Simulation summary

bare Ru(0001), band of the rock of CH3 bonded to N (mixed with the antisymmetric deformation of CH3 bonded to N; the highest in wavenumber of 4 such; 5 modes per cell) at the reacting site after the step Ta(NMe2)5 → Ta(NMe2)4* + NMe2*, 1.0 nm² cell
functional: r²SCAN+rVV10
remark: not checked against measurements; the product may have lower forms
IR intensity per cell with the field normal to the surface: 19 km/mol

Pd2Si (P-62m), Cu on Si's site, the lowest of the inequivalent sites
functional: PBEsol on r²SCAN geometries
remark: not checked against measurements
solution energy of Cu relative to bulk Cu and bulk Si: 2.04 eV

amorphous indium gallium oxide with an atomic In:Ga ratio of 2:1, Ga atom (bonded to 5 O; 3.74 Å from the defect) at an O vacancy (charge +2; the missing O was bonded to 2 In and 2 Ga; nearest metals In at 2.1 Å, Ga at 2.2 Å, In at 2.2 Å, Ga at 2.5 Å and Ga at 3.7 Å)
functional: r2SCAN meta-GGA
remark: such values missed their lab check; a learned potential made the glass
quadrupole interaction constant C_Q of the ⁷¹Ga nucleus: 11.1 MHz
EFG tensor asymmetry: 0.46

the reaction Ni(NO)* → Ni* + NO* on Al-terminated Ni2Al3(10-11)
functional: harmonic transition-state theory on rev-vdW-DF2
remark: this method missed its lab check on barriers; a ligand is bound by another atom than usual
log10 of the forward rate constant in s⁻¹ at 200 °C: 10.3
log10 of the forward rate constant in s⁻¹ at 300 °C: 10.7
log10 of the forward rate constant in s⁻¹ at 400 °C: 11.0

zinc-blende GaAs (F-43m), vacancy on As's site, charge +1
functional: r²SCAN + T-matrix
remark: not checked against measurements; the defect's scattering is probably a little low; a charged defect's resonance can depend on the cell's size; a lower structure may have been missed; this charge state may not be the stable one
ν$_{res}$, lowest resonant scattering frequency of phonons, sharp or broad, from phase shifts: 1.6 THz

single tungsten adatom on Cu(100) whose surface layer is a quarter Au
functional: DFT (PBEsol)
remark: not checked against measurements; the adatom is metastable, as it's lower once it enters or rearranges the surface; it may sink or react before it hops; the adatom is partly embedded, or the surface buckles under it; functionals disagree on its spin; the added element's arrangement is assumed
activation energy for adatom hopping along the easiest direction: 0.684 eV
exchange diffusion barrier with a surface atom: 0.112 eV

Ti(CH$_3$O)$_2$Br$_2$ + CH$_3$OH → Ti(CH$_3$O)$_3$Br + HBr (gas-phase protonolysis)
functional: ωB97X-D3(BJ)
reaction entropy change ΔS at 298 K and a pressure of 1 bar: -22.9 J/(mol K)
zero-point vibrational energy contribution to the heat of reaction: -11.5 kJ/mol

tetragonal rutile SnO$_2$, Sc$_{Sn}$ center, charge +1, spin 1, about C2v symmetry, nucleus: Sn with 6 O at 2.00 to 2.18 Å, 2.18 Å from the atom with the most spin, mean of 2 alike
functional: HSE06 hybrid DFT
remark: the isotropic part lacks core polarization
isotropic ¹¹⁹Sn hyperfine coupling constant A$_{iso}$: 60.5 MHz
axial component b of the tin-119 hyperfine tensor (A∥ = A$_{iso}$ + 2b): 2.39 MHz